Q: What does DFT-r2SCAN give for tetragonal NiPd3(100) surface (P4/mmm) (terminated by half a plane of NiPd, with 2 Pd beneath)?
A: The surface formation energy is 1.85 J/m2.

Task: estimate the DFT-r2SCAN result for Heusler Fe2TiSn(100) surface (terminated by half a plane of Fe, with TiSn beneath).
Answer: surface formation energy 1.81 J/m2

Task: estimate the DFT-r2SCAN result for orthorhombic tellurium(VI) oxide(001) surface (Pnna) (terminated by half a plane of O, with Te beneath).
Answer: surface formation energy 1.05 J/m2

Q: What does DFT-r2SCAN give for the (110) surface of beta-Zn2V2O7 (C2/m) (ending in O over O and Zn)?
A: The surface formation energy is 0.49 J/m2.

Q: What does r2SCAN+rVV10 give for anti-Ruddlesden-Popper Ca4Sb2O(001) surface (Ca-terminated, with Sb beneath)?
A: The surface formation energy is 0.57 J/m2.

Task: estimate the DFT-r2SCAN result for monoclinic Sr3Pt4Si2(100) surface (C2/m) (terminated by half a plane of Sr, with Sr and PtSi beneath).
Answer: surface formation energy 0.77 J/m2

Q: What does DFT-r2SCAN give for orthorhombic Fe5Co(110) surface (Cmmm) (terminated by half a plane of Fe, with Fe, Fe and Co beneath)?
A: The surface formation energy is 2.67 J/m2.

Task: estimate the DFT-r2SCAN result for the (0001) surface of Sc5Si3 (P63/mcm) (ending in half a plane of Sc over Sc3Si3).
Answer: surface formation energy 1.43 J/m2

Q: What does DFT-r2SCAN give for trigonal BaIr2O6(10-10) surface (P-31m) (terminated by half a plane of BaO2, with Ir beneath)?
A: The surface formation energy is 1.07 J/m2.

Q: What does r2SCAN+U give for rhombohedral ZnMn3O7(01-15) surface (R-3) (O-terminated, with O, Zn, O (out of MnO2), MnO (out of MnO2), Mn, O and MnO beneath)?
A: The surface formation energy is 1.08 J/m2.

Task: estimate the DFT-r2SCAN result for the (10-11) surface of K2Pb(OH)6 (R-3) (ending in H over O).
Answer: surface formation energy 0.30 J/m2

Q: What does r2SCAN+rVV10 give for hexagonal Y5Sb3(0001) surface (P6_3/mcm) (terminated by half a plane of Y, with Y3Sb3 beneath)?
A: The surface formation energy is 1.09 J/m2.

Q: What does DFT-r2SCAN give for the (01-11) surface of silver subfluoride (Ag2F) (P-3m1) (ending in Ag2F over Ag2F)?
A: The surface formation energy is 0.61 J/m2.

Task: estimate the DFT-r2SCAN result for rhombohedral silicon hexaboride(10-11) surface (R-3m) (Si-terminated, with B beneath).
Answer: surface formation energy 1.75 J/m2

Q: What does DFT-r2SCAN give for tetragonal SrRu2Ge2(101) surface (I4/mmm) (Ge-terminated, with Ru beneath)?
A: The surface formation energy is 1.63 J/m2.

Task: estimate the DFT-r2SCAN result for cubic Ca19In8N7(110) surface (Fm-3m) (terminated by 3 Ca (out of Ca7N2), with Ca4N2 (out of Ca7N2) and 2 In beneath).
Answer: surface formation energy 0.96 J/m2

Task: estimate the r2SCAN+rVV10 result for monoclinic Ta2RhS6(40-1) surface (C2/m) (S-terminated, with S, Ta, S and Rh beneath).
Answer: surface formation energy 0.34 J/m2

Task: estimate the DFT-r2SCAN result for bcc caesium(110) surface (terminated by half a plane of Cs, with Cs beneath).
Answer: surface formation energy 0.11 J/m2

Q: What does DFT-r2SCAN give for the (001) surface of BaY2ZnO5 (Pnma) (ending in BaO over Y)?
A: The surface formation energy is 1.26 J/m2.

Q: What does DFT-r2SCAN give for orthorhombic V3Sn(010) surface (Cmcm) (VSn-terminated, with 2 V beneath)?
A: The surface formation energy is 1.62 J/m2.

Task: estimate the r2SCAN+rVV10 result for triclinic C9H7NaO7(101) surface (P-1) (O-terminated, with H beneath).
Answer: surface formation energy 0.24 J/m2

Q: What does DFT-r2SCAN give for monoclinic Pd5As(001) surface (C2/m) (terminated by half a plane of Pd, with Pd beneath)?
A: The surface formation energy is 1.47 J/m2.

Task: estimate the DFT-r2SCAN result for tetragonal Nb9VO25(100) surface (I-4) (terminated by half a plane of O, with NbO2 beneath).
Answer: surface formation energy 0.95 J/m2

Q: What does DFT-r2SCAN give for the (100) surface of Ca3BN3 (P4/mmm) (ending in half a plane of Ca2N over CaBN2) (remark: The ionisation energy lies outside the usual range, so it may be wrong)?
A: The surface formation energy is 1.00 J/m2.

Task: estimate the DFT-r2SCAN result for trigonal Ta10Ga6C(0001) surface (P-31m) (terminated by half a plane of Ta, with Ta3Ga3 beneath).
Answer: surface formation energy 2.40 J/m2

Task: estimate the DFT-r2SCAN result for the (101) surface of Ti3Mn2Cu (P4/mmm) (ending in TiMn over TiCu).
Answer: surface formation energy 1.86 J/m2

Task: estimate the DFT-r2SCAN result for orthorhombic BaNiSi2(010) surface (Pmmn) (Si-terminated, with BaNi beneath).
Answer: surface formation energy 1.10 J/m2

Q: What does DFT-r2SCAN give for fluorite-type cobalt disilicide(110) surface (Fm-3m) (terminated by half a plane of CoSi2, with CoSi2 beneath)?
A: The surface formation energy is 1.96 J/m2.

Task: estimate the DFT-r2SCAN result for cubic Sr2OsH6(111) surface (Fm-3m) (Sr-terminated, with 3 H beneath).
Answer: surface formation energy 0.55 J/m2

Q: What does r2SCAN+rVV10 give for triclinic C12H12BN8Tl(-111) surface (P-1) (terminated by N (out of C2N2H), with H (out of C2H), CH (out of CH2), C, H, H (out of CH2), 2 H, 2 C (out of C2H), C2NH (out of C2N2H) and N beneath)?
A: The surface formation energy is 0.18 J/m2.

Q: What does DFT-r2SCAN give for monoclinic CaMg2F6(010) surface (C2/m) (CaMg2F6-terminated, with CaMg2F6 beneath)?
A: The surface formation energy is 0.71 J/m2.

Q: What does DFT-r2SCAN give for orthorhombic La2Al2Ge(001) surface (Cmcm) (La2Al2Ge-terminated, with La2Al2Ge beneath)?
A: The surface formation energy is 1.24 J/m2.